DFT results

According to vdW-DF3-opt1, Ba2SrBr6 (space group P-62m) has a formation enthalpy of -2.56 eV atom⁻¹.
According to GGA-PBEsol, AuYO₂ (space group R3̄m) has a bulk modulus K of 126 GPa.
According to r²SCAN, BeZnGe2N4 (space group I-4) (at 4.5 GPa) has a lowest Γ-point phonon frequency excluding acoustic modes (imaginary reported as negative) of 206.2 cm⁻¹, a relative permittivity εr (electronic contribution, averaged over directions) of 5.235, a direction-averaged n(0) of 2.288 and a birefringence (ne − no) of 0.028.
According to GGA-PBEsol, KBaSrO6I (space group R3) has an elastic stiffness c33 of 96.85 GPa, an elastic stiffness c44 of 18.50 GPa, a Poisson's ratio νH in the Hill approximation of 0.294, a polycrystalline longitudinal elastic wave velocity vl of 4.127 km s⁻¹, a speed of sound (shear waves, polycrystal) of 2.229 km s⁻¹ and an elastic-constant Debye temperature TD of 282.2 K.